Relaxed structures from a DFT study of interstitial He at the C core of the Frank partial of vacancy type in SiC (P63mc)

They can include metastable forms and reference structures, such as a clean host or a free molecule. Learned potentials proposed many of the starting structures, and made any amorphous part.

The defect in the dipole's cell (C360HeSi360), relaxed in r2SCAN:
721
Lattice="15.9459 -19.0004 0.0069 16.0182 19.0004 0.1043 0 0 12.3107" pbc="T T T"
C 15.935 -9.074 0.032
Si 19.473 -8.436 0.049
Si 10.655 -5.575 0.026
C 21.252 -8.998 0.052
C 14.196 -6.488 0.052
C 19.481 -6.548 0.073
Si 15.982 -5.93 0.07
Si 21.236 -5.867 0.075
C 16.033 -4.059 0.108
C 21.254 -4.001 0.095
C 10.695 -3.722 0.096
Si 12.563 -3.355 0.15
Si 17.797 -3.438 0.112
C 8.989 2.864 0.12
Si 21.25 3.991 0.147
C 10.689 5.604 0.116
Si 7.117 5.745 0.066
C 16.011 5.93 0.124
C 21.276 5.852 0.107
Si 12.458 6.374 0.119
Si 17.771 6.572 0.116
C 7.126 7.652 0.065
C 12.468 8.253 0.097
C 17.768 8.464 0.091
Si 10.659 8.68 0.087
Si 15.991 9.078 0.091
C 10.662 10.561 0.065
C 17.877 -1.565 0.151
C 12.703 -1.51 0.207
Si 16.137 -0.935 0.162
Si 21.361 -0.914 0.151
C 16.128 0.93 0.194
Si 14.393 1.552 0.209
Si 19.542 1.551 0.223
C 14.296 3.411 0.163
C 19.494 3.422 0.157
Si 10.735 3.745 0.154
Si 16.034 4.057 0.153
Si 10.978 -0.867 0.251
C 11.043 0.92 0.296
C 21.278 0.916 0.305
Si 9.221 1.025 0.399
Si 6.352 0.231 1.223
C 4.489 -0.357 1.344
C 25.258 0.461 1.345
C 7.991 -3.316 1.409
C 2.623 -2.901 1.444
Si 4.451 -2.305 1.418
Si 0.786 0.324 1.423
C 16.78 -16.753 1.468
C 18.616 -14.201 1.519
C 13.232 -14.037 1.5
Si 15.03 -13.488 1.512
Si 20.405 -13.519 1.547
C 15.041 -11.57 1.543
C 9.73 -11.097 1.518
Si 13.285 -10.822 1.537
C 7.943 -8.386 1.502
Si 11.513 -8.149 1.541
C 6.161 -5.674 1.477
Si 7.966 -5.223 1.462
Si 24.23 -1.104 1.539
C 30.89 -0.306 1.536
Si 27.184 0.532 1.478
C 6.348 2.285 1.479
Si 2.662 2.877 1.468
C 20.401 -11.59 1.574
Si 18.607 -10.997 1.562
C 18.598 -9.098 1.582
C 13.266 -8.931 1.556
C 23.924 -8.749 1.601
Si 16.83 -8.458 1.578
Si 22.118 -8.308 1.596
C 16.845 -6.568 1.605
C 22.118 -6.439 1.611
C 11.521 -6.268 1.561
Si 18.611 -5.938 1.615
Si 13.342 -5.841 1.599
Si 23.865 -5.713 1.601
C 18.649 -4.065 1.644
C 23.845 -3.892 1.598
Si 20.399 -3.405 1.643
Si 9.811 -3.016 1.62
Si 25.497 -2.978 1.592
C 29.108 -2.934 1.566
C 27.364 2.522 1.562
Si 29.186 3.027 1.574
Si 8.038 3.307 1.632
Si 23.878 3.801 1.577
C 8.028 5.217 1.618
C 23.933 5.648 1.588
Si 25.754 6.005 1.601
Si 9.777 6.096 1.647
Si 20.415 6.509 1.644
C 9.797 7.98 1.628
Si 7.981 8.372 1.606
C 15.123 8.423 1.634
C 20.417 8.392 1.622
Si 23.993 8.725 1.609
Si 13.329 8.941 1.631
Si 18.654 9.078 1.625
C 13.318 10.841 1.608
C 18.64 10.977 1.606
Si 11.51 11.297 1.602
Si 22.2 11.416 1.602
Si 16.856 11.634 1.604
C 11.495 13.213 1.589
C 16.838 13.556 1.582
Si 13.215 14.087 1.58
Si 18.635 14.174 1.576
Si 14.969 16.755 1.553
C 13.411 -3.993 1.662
Si 15.192 -3.418 1.656
C 15.285 -1.554 1.701
C 20.494 -1.545 1.684
Si 13.558 -0.91 1.731
Si 18.736 -0.937 1.694
Si 16.962 1.562 1.732
C 11.681 3.322 1.705
C 16.898 3.439 1.696
C 22.093 3.36 1.69
Si 13.412 3.99 1.697
Si 18.643 4.056 1.691
C 13.372 5.841 1.663
C 18.641 5.932 1.658
Si 15.126 6.537 1.658
C 9.945 -1.182 1.81
C 13.573 0.931 1.759
C 18.699 0.928 1.752
Si 11.831 1.508 1.809
Si 22.169 1.515 1.882
C 8.762 -0.069 2.05
C 7.279 -0.558 2.612
Si 24.478 1.276 2.831
Si 7.175 -2.509 2.902
Si 3.563 0.305 2.916
C 14.039 -16.691 3.004
Si 15.872 -16.098 3.013
C 15.912 -14.173 3.046
Si 12.381 -13.297 3.044
Si 8.846 -7.847 3.04
C 8.832 -5.947 3.019
Si 5.31 -4.946 3.007
C 5.341 -3.002 2.968
C 1.715 -0.324 2.953
C 28.057 -0.269 3.039
C 3.584 2.237 2.999
Si 5.403 2.907 3.026
Si 17.712 -13.557 3.062
C 17.717 -11.638 3.093
C 12.383 -11.384 3.071
Si 15.942 -10.971 3.087
Si 21.264 -10.887 3.122
Si 10.636 -10.568 3.061
C 15.936 -9.076 3.11
C 21.252 -8.998 3.13
C 10.599 -8.677 3.072
Si 14.179 -8.369 3.103
Si 19.473 -8.436 3.127
Si 24.798 -8.043 3.141
C 14.199 -6.493 3.133
C 24.799 -6.171 3.139
Si 15.985 -5.932 3.148
Si 10.662 -5.571 3.098
Si 26.52 -5.27 3.134
Si 22.993 -3.318 3.136
C 26.492 -3.34 3.128
Si 28.156 -2.334 3.1
C 23.158 -1.421 3.11
Si 29.958 0.356 3.072
C 24.698 3.094 3.094
Si 26.543 3.326 3.111
C 5.382 4.87 3.079
C 26.601 5.248 3.135
Si 7.117 5.745 3.144
Si 23.074 6.331 3.139
C 7.126 7.652 3.142
C 23.076 8.206 3.146
C 10.662 10.562 3.143
C 21.302 10.848 3.144
C 15.973 10.982 3.147
Si 14.173 11.552 3.142
Si 19.536 11.587 3.141
C 14.145 13.494 3.122
C 19.525 13.508 3.119
Si 15.926 14.188 3.118
C 15.9 16.117 3.095
Si 17.723 16.751 3.084
C 19.482 -6.548 3.15
Si 21.237 -5.867 3.153
C 16.038 -4.061 3.187
C 21.255 -4.001 3.173
C 10.711 -3.707 3.154
Si 17.8 -3.438 3.19
Si 12.551 -3.335 3.192
C 17.879 -1.565 3.229
Si 16.139 -0.934 3.24
Si 21.362 -0.914 3.229
C 8.99 2.864 3.197
C 14.297 3.412 3.241
C 19.494 3.422 3.234
Si 10.735 3.746 3.232
Si 21.25 3.991 3.225
Si 16.035 4.058 3.231
C 10.689 5.604 3.194
C 16.011 5.931 3.201
C 21.276 5.852 3.184
Si 12.458 6.375 3.197
Si 17.771 6.572 3.193
C 12.468 8.253 3.174
C 17.768 8.464 3.169
Si 10.659 8.68 3.164
Si 21.321 8.958 3.156
Si 15.991 9.079 3.169
C 12.694 -1.51 3.267
Si 10.982 -0.87 3.315
C 16.13 0.931 3.272
Si 14.394 1.554 3.286
Si 19.543 1.551 3.3
C 11.045 0.918 3.372
C 21.279 0.916 3.382
Si 9.224 1.024 3.477
Si 6.353 0.231 4.301
C 4.489 -0.357 4.422
C 25.258 0.461 4.423
C 16.78 -16.753 4.546
Si 7.969 -5.222 4.54
C 7.997 -3.315 4.485
C 2.624 -2.901 4.521
Si 4.452 -2.305 4.495
Si 0.786 0.324 4.501
Si 2.662 2.877 4.546
C 18.616 -14.201 4.597
C 13.232 -14.037 4.578
Si 15.03 -13.488 4.59
Si 20.405 -13.519 4.625
C 15.041 -11.57 4.62
C 9.73 -11.097 4.596
Si 18.607 -10.998 4.639
Si 13.285 -10.823 4.614
C 13.265 -8.932 4.634
C 7.944 -8.384 4.579
Si 11.513 -8.147 4.617
C 11.521 -6.265 4.637
C 6.163 -5.672 4.554
C 29.107 -2.934 4.643
Si 24.23 -1.104 4.617
C 30.89 -0.306 4.613
Si 27.184 0.532 4.555
C 6.348 2.285 4.556
C 27.364 2.522 4.639
Si 14.969 16.755 4.631
C 20.401 -11.59 4.652
C 18.599 -9.098 4.659
C 23.924 -8.749 4.678
Si 16.831 -8.458 4.656
Si 22.118 -8.308 4.674
C 16.847 -6.569 4.683
C 22.118 -6.439 4.689
Si 18.612 -5.938 4.693
Si 13.341 -5.834 4.671
Si 23.865 -5.713 4.678
C 18.651 -4.065 4.721
C 13.403 -3.984 4.719
C 23.845 -3.892 4.676
Si 15.187 -3.418 4.729
Si 20.4 -3.405 4.72
Si 9.817 -3.01 4.691
Si 25.497 -2.978 4.67
Si 29.186 3.027 4.652
Si 8.038 3.307 4.71
Si 23.878 3.801 4.655
C 8.028 5.217 4.696
C 23.933 5.648 4.666
C 13.372 5.843 4.74
C 18.642 5.932 4.736
Si 25.754 6.005 4.679
Si 9.777 6.096 4.724
Si 15.126 6.537 4.736
Si 20.415 6.51 4.721
C 9.797 7.98 4.706
Si 7.981 8.372 4.683
C 15.123 8.423 4.712
C 20.417 8.392 4.699
Si 23.994 8.726 4.686
Si 13.329 8.941 4.709
Si 18.655 9.078 4.703
C 13.318 10.841 4.685
C 18.64 10.977 4.684
Si 11.509 11.297 4.679
Si 22.201 11.417 4.68
Si 16.856 11.634 4.681
C 11.495 13.213 4.667
C 16.839 13.556 4.66
Si 13.215 14.087 4.658
Si 18.636 14.174 4.653
C 15.282 -1.553 4.775
C 20.496 -1.545 4.762
Si 13.555 -0.913 4.8
Si 18.738 -0.937 4.772
C 13.572 0.929 4.833
C 18.7 0.928 4.829
Si 16.964 1.563 4.809
C 11.682 3.322 4.782
C 16.899 3.44 4.773
C 22.093 3.36 4.768
Si 13.412 3.992 4.774
Si 18.644 4.056 4.769
C 9.95 -1.179 4.88
Si 11.831 1.508 4.885
Si 22.169 1.515 4.96
C 8.764 -0.068 5.125
C 7.281 -0.558 5.688
Si 24.478 1.276 5.909
C 5.342 -3.002 6.044
Si 7.177 -2.509 5.978
C 1.715 -0.324 6.03
Si 3.563 0.306 5.994
C 14.039 -16.691 6.081
Si 15.872 -16.098 6.09
C 15.912 -14.173 6.124
Si 17.712 -13.557 6.139
Si 12.381 -13.297 6.122
C 12.383 -11.383 6.149
Si 10.636 -10.568 6.138
C 10.599 -8.676 6.149
Si 8.846 -7.847 6.118
C 8.832 -5.947 6.097
Si 5.31 -4.946 6.085
C 28.057 -0.269 6.117
Si 29.958 0.356 6.149
C 3.584 2.237 6.076
Si 5.403 2.908 6.104
C 17.717 -11.638 6.171
Si 15.942 -10.97 6.165
Si 21.264 -10.887 6.199
C 15.936 -9.075 6.187
C 21.252 -8.998 6.208
Si 14.179 -8.368 6.179
Si 19.473 -8.436 6.205
Si 24.798 -8.043 6.218
C 14.199 -6.491 6.206
C 19.482 -6.548 6.228
C 24.799 -6.171 6.216
Si 15.984 -5.931 6.224
Si 21.237 -5.867 6.231
Si 10.662 -5.57 6.174
Si 26.52 -5.27 6.212
C 10.711 -3.706 6.224
Si 22.993 -3.318 6.214
C 26.493 -3.34 6.206
Si 28.156 -2.334 6.177
C 23.158 -1.421 6.188
C 24.698 3.094 6.172
Si 26.543 3.326 6.189
C 5.382 4.87 6.157
C 26.601 5.248 6.213
Si 7.117 5.745 6.221
Si 23.074 6.331 6.217
C 7.126 7.652 6.22
C 23.076 8.206 6.223
C 17.768 8.464 6.246
Si 10.659 8.68 6.242
Si 21.321 8.958 6.234
Si 15.991 9.079 6.246
C 10.662 10.562 6.221
C 21.302 10.848 6.221
C 15.973 10.982 6.224
Si 14.173 11.552 6.22
Si 19.537 11.588 6.219
C 14.145 13.494 6.2
C 19.526 13.508 6.196
Si 15.926 14.188 6.195
C 15.899 16.117 6.173
Si 17.723 16.751 6.161
C 16.037 -4.061 6.259
C 21.255 -4.001 6.251
Si 17.8 -3.438 6.265
Si 12.551 -3.334 6.255
C 17.88 -1.565 6.304
C 12.695 -1.509 6.337
Si 16.141 -0.934 6.314
Si 21.362 -0.914 6.307
C 16.13 0.932 6.347
C 8.99 2.865 6.274
C 14.297 3.414 6.316
C 19.494 3.422 6.312
Si 10.735 3.746 6.309
Si 21.25 3.991 6.303
Si 16.035 4.059 6.308
C 10.689 5.605 6.271
C 16.012 5.932 6.279
C 21.276 5.852 6.262
Si 12.458 6.375 6.274
Si 17.771 6.572 6.271
C 12.468 8.253 6.252
Si 10.982 -0.868 6.387
C 11.045 0.92 6.448
Si 14.395 1.556 6.36
Si 19.543 1.551 6.378
C 21.279 0.916 6.46
Si 9.224 1.025 6.554
Si 6.353 0.231 7.378
C 4.489 -0.357 7.499
C 25.258 0.461 7.5
C 16.78 -16.753 7.623
C 6.162 -5.673 7.631
Si 7.967 -5.223 7.618
C 7.994 -3.316 7.561
C 2.623 -2.901 7.598
Si 4.451 -2.305 7.571
Si 0.786 0.324 7.579
Si 27.184 0.532 7.633
C 6.348 2.285 7.634
Si 2.662 2.877 7.623
C 18.616 -14.201 7.675
C 13.232 -14.037 7.655
Si 15.03 -13.488 7.668
Si 20.405 -13.519 7.703
C 15.041 -11.57 7.698
C 20.401 -11.59 7.729
C 9.73 -11.097 7.674
Si 18.607 -10.997 7.717
Si 13.285 -10.822 7.692
C 18.598 -9.097 7.737
C 13.265 -8.93 7.711
Si 16.83 -8.458 7.733
C 7.943 -8.385 7.656
Si 11.513 -8.146 7.695
C 11.52 -6.265 7.713
Si 13.341 -5.837 7.745
Si 25.497 -2.978 7.748
C 29.107 -2.934 7.721
Si 24.23 -1.104 7.695
C 30.89 -0.306 7.691
C 27.364 2.522 7.717
Si 29.186 3.027 7.73
Si 23.878 3.801 7.732
C 23.933 5.648 7.744
C 11.495 13.213 7.744
C 16.838 13.556 7.737
Si 13.215 14.087 7.736
Si 18.635 14.174 7.73
Si 14.969 16.755 7.709
C 23.924 -8.749 7.756
Si 22.118 -8.308 7.752
C 16.845 -6.568 7.761
C 22.118 -6.439 7.766
Si 18.611 -5.938 7.77
Si 23.865 -5.713 7.756
C 18.649 -4.065 7.799
C 13.409 -3.989 7.779
C 23.845 -3.892 7.754
Si 15.191 -3.416 7.802
Si 20.399 -3.405 7.798
Si 9.814 -3.011 7.765
C 15.288 -1.552 7.848
C 20.494 -1.545 7.839
Si 18.736 -0.937 7.849
Si 8.038 3.307 7.787
C 22.093 3.36 7.846
Si 18.643 4.056 7.847
C 8.028 5.217 7.773
C 13.373 5.842 7.818
C 18.641 5.932 7.814
Si 25.754 6.005 7.756
Si 9.777 6.096 7.802
Si 15.126 6.537 7.814
Si 20.415 6.509 7.799
C 9.797 7.98 7.784
Si 7.981 8.372 7.761
C 15.123 8.423 7.79
C 20.417 8.392 7.776
Si 23.993 8.725 7.764
Si 13.329 8.941 7.786
Si 18.654 9.078 7.78
C 13.318 10.841 7.763
C 18.64 10.977 7.761
Si 11.51 11.297 7.757
Si 22.2 11.417 7.757
Si 16.856 11.634 7.759
C 9.944 -1.178 7.948
Si 13.564 -0.905 7.865
C 13.575 0.936 7.906
C 18.699 0.928 7.907
Si 16.962 1.563 7.887
C 11.682 3.324 7.859
C 16.898 3.439 7.851
Si 13.413 3.991 7.851
Si 11.833 1.511 7.959
Si 22.169 1.515 8.038
C 8.761 -0.067 8.201
C 7.279 -0.559 8.766
Si 24.478 1.276 8.986
C 5.338 -3.003 9.12
Si 7.17 -2.51 9.052
C 1.715 -0.325 9.108
Si 3.563 0.305 9.071
C 14.039 -16.691 9.159
Si 15.872 -16.098 9.168
C 15.912 -14.172 9.202
Si 17.712 -13.556 9.217
Si 12.381 -13.296 9.199
C 17.716 -11.637 9.249
C 12.383 -11.383 9.226
Si 15.942 -10.969 9.243
Si 10.636 -10.567 9.216
C 10.599 -8.676 9.227
Si 8.845 -7.848 9.196
C 8.828 -5.95 9.175
Si 5.308 -4.947 9.162
C 28.057 -0.269 9.194
Si 29.958 0.356 9.227
C 3.584 2.237 9.154
Si 5.403 2.907 9.181
C 24.698 3.094 9.25
C 5.382 4.87 9.235
Si 17.724 16.751 9.238
Si 21.264 -10.887 9.277
C 15.935 -9.074 9.265
C 21.252 -8.998 9.285
Si 14.177 -8.365 9.257
Si 19.473 -8.436 9.282
Si 24.798 -8.043 9.296
C 14.195 -6.487 9.285
C 19.481 -6.548 9.306
C 24.799 -6.172 9.294
Si 15.982 -5.929 9.302
Si 21.236 -5.867 9.308
Si 10.658 -5.569 9.251
Si 26.52 -5.27 9.29
C 16.032 -4.059 9.338
C 21.254 -4.001 9.328
C 10.703 -3.709 9.296
Si 17.797 -3.438 9.344
Si 12.565 -3.342 9.302
Si 22.992 -3.318 9.292
C 26.493 -3.34 9.283
Si 28.156 -2.334 9.255
C 23.157 -1.421 9.266
Si 26.543 3.326 9.266
C 26.601 5.249 9.291
C 10.689 5.604 9.349
Si 7.117 5.745 9.299
C 21.276 5.852 9.34
Si 23.074 6.331 9.294
Si 17.771 6.572 9.349
C 7.126 7.652 9.298
C 23.076 8.205 9.301
C 12.468 8.253 9.33
C 17.768 8.464 9.324
Si 10.659 8.68 9.32
Si 21.32 8.957 9.311
Si 15.991 9.078 9.324
C 10.662 10.561 9.298
C 21.302 10.847 9.298
C 15.973 10.982 9.302
Si 14.173 11.552 9.298
Si 19.536 11.587 9.296
C 14.145 13.494 9.278
C 19.524 13.507 9.274
Si 15.926 14.188 9.273
C 15.9 16.117 9.25
C 17.878 -1.565 9.383
C 12.708 -1.497 9.386
Si 10.979 -0.856 9.444
Si 16.138 -0.935 9.392
Si 21.361 -0.914 9.385
C 16.129 0.93 9.426
Si 14.393 1.553 9.439
C 8.988 2.866 9.352
C 14.296 3.412 9.396
C 19.494 3.422 9.39
Si 10.735 3.745 9.387
Si 21.25 3.991 9.38
Si 16.034 4.057 9.386
C 16.011 5.931 9.357
Si 12.458 6.374 9.352
C 11.043 0.926 9.523
C 21.278 0.916 9.538
Si 19.542 1.551 9.456
Si 9.221 1.026 9.632
Si 6.352 0.231 10.456
C 7.971 -3.323 10.639
Si 4.451 -2.305 10.65
C 4.489 -0.357 10.577
C 25.258 0.461 10.578
C 16.78 -16.753 10.701
C 13.232 -14.037 10.733
Si 15.03 -13.488 10.745
C 7.942 -8.387 10.734
C 6.157 -5.677 10.709
Si 7.961 -5.231 10.695
C 2.623 -2.901 10.676
Si 0.786 0.324 10.656
Si 27.184 0.532 10.711
C 6.348 2.285 10.712
Si 2.662 2.877 10.701
C 18.616 -14.201 10.752
Si 20.405 -13.519 10.78
C 15.041 -11.569 10.776
C 20.4 -11.589 10.807
C 9.73 -11.097 10.751
Si 18.607 -10.997 10.795
Si 13.285 -10.821 10.769
C 18.598 -9.097 10.814
C 13.264 -8.929 10.789
C 23.924 -8.749 10.834
Si 16.829 -8.457 10.811
Si 22.118 -8.308 10.829
Si 11.512 -8.144 10.773
C 16.844 -6.567 10.838
C 22.118 -6.439 10.844
C 11.517 -6.262 10.793
Si 18.61 -5.938 10.848
Si 13.338 -5.828 10.826
Si 23.865 -5.713 10.834
C 23.845 -3.892 10.831
Si 9.772 -3.023 10.848
Si 25.497 -2.978 10.825
C 29.108 -2.934 10.799
Si 24.23 -1.104 10.772
C 30.89 -0.306 10.769
C 27.364 2.522 10.795
Si 29.186 3.027 10.807
Si 23.878 3.801 10.81
C 23.932 5.648 10.821
Si 25.754 6.005 10.834
Si 7.981 8.372 10.839
Si 23.993 8.724 10.841
C 13.318 10.841 10.841
C 18.64 10.977 10.839
Si 11.51 11.297 10.835
Si 22.198 11.414 10.835
Si 16.856 11.634 10.837
C 11.495 13.213 10.822
C 16.838 13.556 10.815
Si 13.215 14.087 10.813
Si 18.635 14.174 10.808
Si 14.969 16.755 10.786
C 18.648 -4.064 10.876
C 13.397 -3.98 10.874
Si 15.182 -3.419 10.885
Si 20.398 -3.405 10.876
He 11.673 -2.422 10.923
C 15.285 -1.554 10.93
C 20.494 -1.545 10.917
Si 18.735 -0.937 10.927
Si 8.037 3.307 10.865
C 11.681 3.32 10.939
C 16.897 3.439 10.929
C 22.093 3.36 10.923
Si 13.412 3.99 10.93
Si 18.643 4.056 10.924
C 8.028 5.217 10.851
C 13.372 5.841 10.896
C 18.641 5.932 10.891
Si 9.777 6.096 10.88
Si 15.126 6.536 10.891
Si 20.415 6.509 10.876
C 9.797 7.98 10.861
C 15.123 8.423 10.867
C 20.417 8.392 10.855
Si 13.329 8.941 10.864
Si 18.654 9.078 10.858
C 9.937 -1.177 11.035
Si 13.563 -0.91 10.953
C 13.571 0.93 10.989
C 18.699 0.927 10.985
Si 11.83 1.506 11.04
Si 16.961 1.562 10.965
Si 22.168 1.515 11.116
C 8.764 -0.07 11.281
C 7.277 -0.558 11.846
Si 7.169 -2.509 12.137
Si 3.563 0.305 12.149
Si 24.478 1.276 12.064
C 14.039 -16.691 12.236
Si 15.872 -16.098 12.245
Si 5.308 -4.948 12.241
C 5.337 -3.003 12.201
C 1.715 -0.325 12.186
C 3.584 2.237 12.232
C 15.912 -14.173 12.279
Si 17.712 -13.556 12.295
Si 12.381 -13.296 12.277
C 17.716 -11.637 12.326
C 12.383 -11.383 12.304
Si 15.942 -10.969 12.32
Si 10.636 -10.567 12.293
C 10.599 -8.676 12.305
Si 14.178 -8.366 12.335
Si 8.843 -7.85 12.273
C 8.825 -5.953 12.252
Si 28.156 -2.334 12.333
C 23.157 -1.421 12.343
C 28.057 -0.269 12.272
Si 29.958 0.356 12.305
Si 5.403 2.907 12.259
C 24.698 3.094 12.327
Si 26.543 3.326 12.344
C 5.382 4.87 12.312
C 15.9 16.117 12.328
Si 17.724 16.751 12.316
Si 21.264 -10.887 12.355
Si 24.798 -8.043 12.374
C 24.799 -6.172 12.372
Si 26.52 -5.27 12.367
Si 22.992 -3.318 12.369
C 26.493 -3.34 12.361
C 26.601 5.249 12.368
Si 23.074 6.331 12.372
C 23.076 8.205 12.379
Si 21.32 8.957 12.389
C 21.302 10.847 12.377
C 15.973 10.982 12.38
Si 14.173 11.552 12.375
Si 19.536 11.587 12.374
C 14.145 13.494 12.355
C 19.524 13.507 12.352
Si 15.926 14.188 12.35
